Calculations on the (111) L21 YAg$_{2}$In surface (top layer Y, then Ag) with r2SCAN yield a work function of 2.75 eV.

With r2SCAN, we obtain for the (103) surface of La4Sn2O (space group I4/mmm) (ending in half a plane of La over La and Sn) a work function of 2.30 eV.

With r2SCAN, we obtain for the (001) surface of Fe2RhPt (space group P4/mmm) (ending in 2 Fe over RhPt) a work function of 4.44 eV.

With r2SCAN, we obtain for the (101) tetragonal Ba$_{4}$Sc$_{3}$O$_{10}$ surface (space group I4/mmm) (top layer ScO, then O, ScO, O and Ba) a work function of 4.83 eV.